Task: estimate the SevenNet-0 (machine-learned potential) result for the (10-11) facet of hexagonal TiB<sub>2</sub> (12.1 Å slab).
Answer: specific surface energy 2.55 J m-2